Calculated properties

Formula; System; Theory; Remark; Result
amorphous SiO2 with 4.1 OH per 100 Å² of surface; "reaction O-H* + MoO2Cl2 → O-MoO2Cl* + HCl at a full inhibitor layer of CF3COOH (bound by CF3COOH + OH* → C2O2F3* + H2O; 3.4 per nm²), A = 1.45 nm² per cell"; ωB97M-V//r2SCAN+rVV10; "not checked against measurements; one patch of a glass that a learned potential made; the slab has a lower form"; "TS energy relative to separated reactants 0.96 eV; activation barrier from the adsorbed state 1.44 eV; energy of the adsorbed products relative to the separated reactants 0.33 eV; overall energy change of reaction from isolated reactants to isolated products 0.58 eV"
bare copper(110); "reaction Hf(NMe2)4 → Hf(NMe2)3* + NMe2* (Hf(NMe2)4 = tetrakis(dimethylamido)hafnium) at a full inhibitor layer of butanethiol (bound by BuSH → C4H9S* + ½ H2; 5.6 per nm²), less one molecule per cell,, A = 1.08 nm² per cell"; r2SCAN+rVV10; "not checked against measurements; a surface atom is drawn up, over an unknown barrier; from a constrained structure, not a true saddle; the inhibitors move aside, over an unknown barrier"; "TS energy relative to separated reactants 2.76 eV; activation barrier from the adsorbed state 3.56 eV"
amorphous Si3N4 with 4.3 NH2 and 4.3 NH per nm²; "reaction RuO4 → RuO4* (in which the surface's Si-N bond parts) at a full inhibitor layer of 2,2,6,6-tetramethyl-3,5-heptanedione (enol) (bound by Hthd + NH2* → C11H19O2* + NH3; 1.7 per nm²), 1.16 nm² cell"; HSE06-D3(BJ)//r2SCAN+rVV10; "not checked against measurements; a structure isn't fully relaxed; from a constrained structure, not a true saddle; its edge-sharing tetrahedra may be unusually reactive; its electronic state is in doubt; one patch of a glass that a learned potential made; other bonds change too; the slab has a lower form"; "TS energy relative to separated reactants 2.10 eV; activation barrier from the adsorbed state 2.48 eV; ETS(inhibited) − ETS(uninhibited), each at its best site 1.55 eV"
amorphous HfO2 with 6.7 OH per 100 Å² of surface; "reaction [C5HF6O2]* + HfCp(NMe2)3 → NMe2* + [C5HF6O2]Hf(C5H5)(NMe2)2* (HfCp(NMe2)3 = (cyclopentadienyl)tris(dimethylamido)hafnium) at a full inhibitor layer of hexafluoroacetylacetone (enol) (bound by Hhfac + OH* → C5HO2F6* + H2O; 2.5 per nm²), A = 1.19 nm² per cell"; HSE06-D3(BJ)//r2SCAN+rVV10; "not checked against measurements; from a constrained structure, not a true saddle; one patch of a glass that a learned potential made"; "TS energy relative to separated reactants 4.03 eV; activation barrier from the adsorbed state 4.65 eV"
hydroxylated m-ZrO2(-111) surface (4.5 bridging OH/nm²); "reaction O-H* + Ru(tmm)(CO)3 → O-Ru(CO)3(tmm·H)* (Ru(tmm)(CO)3 = tricarbonyl(trimethylenemethane)ruthenium) at a full inhibitor layer of bis(dimethylamino)dimethylsilane (bound by SiMe2(NMe2)2 + H* → SiC4H12N* + C2H7N; 2.3 per nm²), less one molecule per cell,, A = 1.33 nm² per cell"; rev-vdW-DF2//r2SCAN+rVV10; not checked against measurements; "TS energy relative to separated reactants 0.49 eV; activation barrier from the adsorbed state 1.28 eV; ETS(inhibited) − ETS(uninhibited), each at its best site 0.10 eV; energy of the adsorbed products relative to the separated reactants -0.09 eV"
bare molybdenum(110); "reaction MoO2Cl2 → MoO2Cl* + Cl* at a full inhibitor layer of butanoic acid (bound by nPrCOOH → C4H7O* + O* + ½ H2; 3.9 per nm²), A = 1.54 nm² per cell"; r2SCAN+rVV10; "not checked against measurements; a lower path may exist; the inhibitors move aside, over an unknown barrier; the top may be a constrained point on the way into the layer"; TS energy relative to separated reactants -0.41 eV
clean TiN (100) facet; "reaction Ru(EtCp)2 → C14H17Ru* + H* (by C-H scission, on the surface's metal atoms; Ru(EtCp)2 = bis(ethylcyclopentadienyl)ruthenium) at a full inhibitor layer of 1,3-dimethylimidazol-2-ylidene (bound by IMe → C5H7N2* + ½ H2; 3.4 per nm²), less one molecule per cell,, A = 1.78 nm² per cell"; r2SCAN+rVV10; "not checked against measurements; a higher saddle may lie on the way; an unconfirmed saddle"; "TS energy relative to separated reactants 0.98 eV; activation barrier from the adsorbed state 1.96 eV; ETS(inhibited) − ETS(uninhibited), each at its best site 0.65 eV"
bare Ru(0001); "reaction HfCp(OMe)3 → C8H13HfO3* + H* (by C-H scission; HfCp(OMe)3 = (cyclopentadienyl)trimethoxohafnium) at a full inhibitor layer of bis(dimethylamino)dimethylsilane (bound by SiMe2(NMe2)2 → SiC6H17N2* + ½ H2; 1.9 per nm²), 1.57 nm² cell"; r2SCAN+rVV10; "not checked against measurements; an unconfirmed saddle"; "TS energy relative to separated reactants 0.27 eV; activation barrier from the adsorbed state 1.05 eV; ETS(inhibited) − ETS(uninhibited), each at its best site 2.75 eV"